Computed values

Li2Ta2Se3S (P3m1) / TASK / conduction-band effective mass 0.49 m₀
NaBaHgBi (No. 216), +1.5% biaxial strain in the (111) plane / DFT (PBEsol) (remark: doubtful) / conduction-band effective mass 0.16 m₀
LaHI$_2$ (No. 194) / rev-vdW-DF2 (remark: doubtful) / conduction-band effective mass 1.30 m₀
wurtzite-stannite copper cadmium germanium sulfide (No. 31), +1.6% uniaxial strain along [001], other dimensions held / r2SCAN meta-GGA / conduction-band effective mass 0.14 m₀
oxovanadium(V) phosphate (No. 129) / r²SCAN+D3(BJ) / conduction-band effective mass 2.12 m₀
Cs$_2$AgAuCl$_6$ (No. 139), +2.4% uniaxial strain along [001] / rSCAN / conduction-band effective mass 0.34 m₀
MgInGaTe$_4$ (No. 82) / DFT (PBEsol) (remark: doubtful) / conduction-band effective mass 0.12 m₀
C$_3$H$_5$As$_3$O$_8$ (No. 36) / r²SCAN+D3(BJ) / conduction-band effective mass 0.97 m₀
Hg2Mg3Se4Te (Imm2) / DFT (PBEsol) / conduction-band effective mass 0.08 m₀
BaMgSn2O6 (R3) / vdW-DF-cx / conduction-band effective mass 0.29 m₀
C$_6$H$_{10}$INO$_2$ (No. 2), at 4 GPa / DFT-LDA / conduction-band effective mass 2.63 m₀
Ga$_2$STe$_2$ (No. 44), +1.5% biaxial strain in the (100) plane, other dimensions held / DFT-LDA / conduction-band effective mass 0.15 m₀
bismuth diselenide (No. 12) / r²SCAN+D3(BJ) (remark: doubtful) / conduction-band effective mass 0.23 m₀
WSSe (No. 187), +1% biaxial strain in the (0001) plane, other dimensions held / GFN1-xTB (tight binding) (remark: doubtful: it relaxed to a cell whose proportions differ from the given one's by over 8%) / conduction-band effective mass 0.56 m₀
Zn$_5$In$_2$S$_8$ (No. 119), -1.6% uniaxial strain along [110] / HSE06 hybrid DFT / conduction-band effective mass 0.20 m₀
LiAgB2S4 (I-4) / HSE06 hybrid DFT / conduction-band effective mass 0.42 m₀